amorphous SiO$_2$ with 4.1×10¹⁴ OH/cm², reaction O-[C4H12NSi]* + MoOF4 → O-MoOF3* + [C4H12NSi]F at a full inhibitor layer of bis(dimethylamino)dimethylsilane (bound by SiMe2(NMe2)2 + H* → SiC4H12N* + C2H7N; 2.1 per nm²), less one molecule per cell,, 1.45 nm² supercell, gas pressure 10 Pa
functional: transition-state theory on rev-vdW-DF2//r2SCAN+rVV10
remark: not checked against measurements; an unconfirmed saddle; one patch of a glass that a learned potential made; the reference layer relaxed to a lower form; the slab has a lower form; with estimated vibrations
log10 of the site-normalized net reaction rate in s⁻¹ at 250 °C, with competing channels neglected: -7.2
log10 of the site-normalized net reaction rate in s⁻¹ at 400 °C, with competing channels neglected: -5.7
log10 of the site-normalized net reaction rate in s⁻¹ at 550 °C, with competing channels neglected: -4.8

NH$_2$/NH-terminated amorphous Si$_3$N$_4$ (4.3 NH$_2$/nm², 4.3 NH/nm²), reaction C6H5S* + H2 → PhSH + H* at a full inhibitor layer of benzenethiol (bound by PhSH + NH2* → C6H5S* + NH3; 3.4 per nm²), 1.16 nm² supercell, gas pressure 10 Pa
functional: transition-state theory on r2SCAN+rVV10
remark: this method missed its lab check on layers' densities and losses; its edge-sharing tetrahedra may be unusually reactive; one patch of a glass that a learned potential made; the loss may only thin the layer; the slab has a lower form
log10 of the site-normalized net reaction rate in s⁻¹ at 150 °C, with competing channels neglected: -22.9
log10 of the site-normalized net reaction rate in s⁻¹ at 250 °C, with competing channels neglected: -18.0
log10 of the site-normalized net reaction rate in s⁻¹ at 350 °C, with competing channels neglected: -14.7
log10 of the site-normalized net reaction rate in s⁻¹ at 450 °C, with competing channels neglected: -12.2

clean (0001) surface of ruthenium, reaction [C6H13S]* + Ru(EtCp)2 → EtCp* + [C6H13S]Ru(EtCp) (Ru(EtCp)2 = bis(ethylcyclopentadienyl)ruthenium) at a full inhibitor layer of hexanethiol (bound by HexSH → C6H13S* + ½ H2; 5.7 per nm²), 1.57 nm² supercell, gas pressure 10 Pa
functional: transition-state theory on r2SCAN+rVV10
remark: not checked against measurements; an inhibitor lifts off the surface, over an unknown barrier; from a constrained structure, not a true saddle; the final products' energy is unknown; with estimated vibrations
log10 of the site-normalized net reaction rate in s⁻¹ at 150 °C, with competing channels neglected: -75.1
log10 of the site-normalized net reaction rate in s⁻¹ at 250 °C, with competing channels neglected: -61.1
log10 of the site-normalized net reaction rate in s⁻¹ at 350 °C, with competing channels neglected: -51.5

bare W(110), reaction MoF6 → MoF5* + F* at a full inhibitor layer of butanethiol (bound by BuSH → C4H9* + S* + ½ H2; 2.7 per nm²), 1.48 nm² cell, gas at 10 Pa
functional: transition-state theory on optB88-vdW//r2SCAN+rVV10
remark: not checked against measurements; a higher saddle may lie on the way; an unconfirmed saddle; its electronic state is in doubt; the inhibitors move aside, over an unknown barrier; the product can fall back, so it assumes a further step that takes 1 s; with estimated vibrations
log10 of the site-normalized net reaction rate in s⁻¹ at 250 °C, with competing channels neglected: 2.2
log10 of the site-normalized net reaction rate in s⁻¹ at 400 °C, with competing channels neglected: 1.7
log10 of the site-normalized net reaction rate in s⁻¹ at 550 °C, with competing channels neglected: 0.8

amorphous Al$_2$O$_3$ with 7.2×10¹⁴ OH/cm², reaction O-H* + SiMe3(NMe2) → O-SiMe3* + HNMe2 (SiMe3(NMe2) = (dimethylamino)trimethylsilane), 1.11 nm² supercell, gas pressure 10 Pa
functional: transition-state theory on r2SCAN+rVV10
remark: this method missed its lab check on sticking probabilities; a higher saddle may lie on the way; one patch of a glass that a learned potential made; the saddle may be that of another motion; the slab has a lower form
log10 of the site-normalized net reaction rate in s⁻¹ at 150 °C, with competing channels neglected: 0.1
log10 of the site-normalized net reaction rate in s⁻¹ at 250 °C, with competing channels neglected: -0.5
log10 of the site-normalized net reaction rate in s⁻¹ at 350 °C, with competing channels neglected: -0.9
log10 of the site-normalized net reaction rate in s⁻¹ at 450 °C, with competing channels neglected: -1.1

amorphous HfO$_2$ with 6.7×10¹⁴ OH/cm², reaction O-H* + APTES → O-Si(OEt)2(C3H8N)* + EtOH (APTES = (3-aminopropyl)triethoxysilane), 1.19 nm² supercell, gas pressure 10 Pa
functional: transition-state theory on ωB97M-V//r2SCAN+rVV10
remark: r2SCAN+rVV10 missed its lab check on sticking probabilities; one patch of a glass that a learned potential made; with estimated vibrations
log10 of the site-normalized net reaction rate in s⁻¹ at 150 °C, with competing channels neglected: -0.1
log10 of the site-normalized net reaction rate in s⁻¹ at 250 °C, with competing channels neglected: 2.1
log10 of the site-normalized net reaction rate in s⁻¹ at 350 °C, with competing channels neglected: 3.1
log10 of the site-normalized net reaction rate in s⁻¹ at 450 °C, with competing channels neglected: 2.1